We ran r2SCAN+D3(BJ) on a 2D sheet of hexagonal NbS2 (niobium disulfide) (P-6m2) (2 layers) and found that its cleaving energy is 0.44 J m-2.